Formula	Symmetry	Theory	Result
1T-HfS2	P-3m1	rev-vdW-DF2	mean atomic volume 22.0 Å³ per atom
WTa3Te8	P-6m2	MS0	D(E) averaged from about 0.4 eV below to about 0.4 eV above E_F 0.567 states/eV per atom